Calculated properties

Al2O3 on the cation-terminated (001) face of In0.5Ga0.5As, added Cl atom (bonded to 1 Ga at 2.26 Å; 0.5 Å into the amorphous Al2O3 from the interface) at a Ga dangling bond (backed by two As and one O) with added Cl (charge 0; 0.1 Å into the In0.5Ga0.5As from the interface) in a stack; DFT-HSE06 (remark: one small model of the interface; the alloy is an ordered stand-in); IAO partial charge on Cl in the ground state -0.26 e